DFT results

rock-salt GaN (Fm-3m, No. 225)
functional: the study of doping limits (r²SCAN, against HSE06's band edges)
n-type doping limit below the conduction-band bottom: -0.185 eV
p-type doping limit above the valence-band top: 0.94 eV

Ag2ZnGeTe4 (I-4)
functional: the study of doping limits (r²SCAN+rVV10, against HSE06's band edges)
n-type doping limit below the conduction-band bottom: 0.44 eV
p-type doping limit above the valence-band top: -0.07 eV
lower doping limit: -0.07 eV